Calculated properties

We ran r2SCAN on Ga on Ge's site next to N on Ge's site in diamond-cubic Ge (Fd-3m) (in its lowest form at each charge) and found that its Ω$_{rel}$ for q = -1 with E$_F$ at the valence-band maximum is -21.8 Å^3, its defect relaxation volume in charge state -1 at E$_F$ = E$_{CBM}$ is -29.2 Å^3, its strain derivative of the defect formation energy, dE_f/dε, for biaxial tension in the (001) plane, q = -1, E$_F$ at the VBM is 127 meV/%, its strain sensitivity of the defect formation energy under [110] uniaxial tensile stress, signed minimum over orientations (q = -1, Fermi level at VBM) is 54 meV/% and its maximum strain derivative of the defect formation energy over orientations, uniaxial tension along [110], charge state -1, Fermi level at the VBM is 71 meV/%.